Ta4ON [I-4m2] | SevenNet-l3i5 (machine-learned potential) (remark: without LO-TO splitting) | highest-frequency Γ mode without LO–TO splitting 591 1/cm
GaO [#44] | SG4 (remark: without LO-TO splitting) | highest-frequency Γ mode without LO–TO splitting 615 1/cm
Zn₂In [#63] | r²SCAN (remark: without LO-TO splitting) | highest-frequency Γ mode without LO–TO splitting 156 1/cm
Sc₂Ag₂C [#166] | PBEsol (remark: without LO-TO splitting) | highest-frequency Γ mode without LO–TO splitting 514 1/cm
TiNi₃Li₂ [#123] | PBEsol (remark: without LO-TO splitting) | highest-frequency Γ mode without LO–TO splitting 533 1/cm
V2C [P-31m] | PBEsol (remark: without LO-TO splitting) | highest-frequency Γ mode without LO–TO splitting 740 1/cm
MgIn₂Te₄ [#121] | r²SCAN (remark: without LO-TO splitting) | highest-frequency Γ mode without LO–TO splitting 250 1/cm
CaCd2ZnS4 [R3m] | HISS (remark: without LO-TO splitting) | highest-frequency Γ mode without LO–TO splitting 355 1/cm
Ba2Sn3O8 [C2/m], -0.75% biaxial strain in the (001) plane | rigid-ion Morse (force field) (remark: without LO-TO splitting) | highest-frequency Γ mode without LO–TO splitting 743 1/cm
ScPt2Zn [I4/mmm], -1.5% uniaxial strain along [100] | PBEsol (remark: without LO-TO splitting) | highest-frequency Γ mode without LO–TO splitting 274 1/cm
RuPt [P4/mmm], +5.4% shear strain between [100] and [001] | r²SCAN (remark: without LO-TO splitting) | highest-frequency Γ mode without LO–TO splitting 221 1/cm
In₂LuAlS₆ [#146] | r²SCAN (remark: without LO-TO splitting) | highest-frequency Γ mode without LO–TO splitting 349 1/cm
AuS₂Cl [#20] | BEEF-vdW (remark: without LO-TO splitting) | highest-frequency Γ mode without LO–TO splitting 626 1/cm
ordered Mg₀.₅Zn₀.₅S₀.₇₅Te₀.₂₅ [#38], at 2 GPa | PBEsol (remark: without LO-TO splitting) | highest-frequency Γ mode without LO–TO splitting 402 1/cm
Ag2CuSbTe4 [I-42m], -1% uniaxial strain along [100] | PET-OMAD-S (machine-learned potential) (remark: without LO-TO splitting) | highest-frequency Γ mode without LO–TO splitting 178 1/cm
AgAuCuSbSe4 [P222], on the lattice of AgAuCuSbTe4 | PET-MAD-S 1.6 (machine-learned potential) (remark: without LO-TO splitting) | highest-frequency Γ mode without LO–TO splitting 205 1/cm
VBiO₅ [#15], cell parameters taken from VSbO₅ | r²SCAN (remark: without LO-TO splitting) | highest-frequency Γ mode without LO–TO splitting 917 1/cm
CaCu2SiTe4 [I-42m] | PBEsol (remark: without LO-TO splitting) | highest-frequency Γ mode without LO–TO splitting 354 1/cm
NbRh3Ga2 [P4/mmm] | r²SCAN (remark: without LO-TO splitting) | highest-frequency Γ mode without LO–TO splitting 243 1/cm
AlNbO₄ [#65] | PBEsol (remark: without LO-TO splitting) | highest-frequency Γ mode without LO–TO splitting 820 1/cm
Hf₃ZnAl₂ [#123] | PBEsol (remark: without LO-TO splitting) | highest-frequency Γ mode without LO–TO splitting 292 1/cm
Co₂AlSi [#225] | LDA (remark: without LO-TO splitting) | highest-frequency Γ mode without LO–TO splitting 379 1/cm
TiSiO₄ [#65] | r²SCAN (remark: without LO-TO splitting) | highest-frequency Γ mode without LO–TO splitting 874 1/cm
K₂CsSbO₄ [#82] | r²SCAN (remark: without LO-TO splitting) | highest-frequency Γ mode without LO–TO splitting 715 1/cm